## CuReO4 [No. 152], element: O
r²SCAN, with a core hole results
mean O 1s binding energy with a core hole: 530.56 eV
range of the O 1s binding energies over the sites: 0.17 eV